DFT results

Task: estimate the r²SCAN result for Y at the Σ3 (112)[1-10] symmetric tilt grain boundary in bcc Mo (substituting on the most open Mo site, one solute atom per 0.73 nm²) (remark: this method missed its lab check).
Answer: segregation energy from a substitutional site in bulk Mo (negative if bound) -0.21 eV